Calculated properties

LDA gives Sr2MgZr3N6 (strontium magnesium zirconium nitride) (C2/m, No. 12) (remark: doubtful) an effective mass of electrons of 0.28 m_e.
TASK predicts that CaMg2Te3 (calcium magnesium telluride) (Immm, No. 71) has an effective mass of electrons of 0.41 m_e.
HSE06 predicts that K4SiCN4 (C2/m, No. 12) has an effective mass of electrons of 0.62 m_e.
BEEF-vdW predicts that Ca6Si2SO (C2/m, No. 12) has an effective mass of electrons of 0.29 m_e.
PBEsol predicts that LaGe2TaO8 (I-4, No. 82) has an effective mass of electrons of 1.06 m_e.
EV93 gives CsKBi2O5 (cesium potassium bismuth oxide) (P1, No. 1) an effective mass of electrons of 1.33 m_e.
vdW-DF gives Ca2ZrMnO6 (Fm-3m) (remark: not the ground state) an effective mass of electrons of 0.68 m_e.
rVV10 gives PtSnS2Se (C2/m, No. 12) an effective mass of electrons of 0.31 m_e.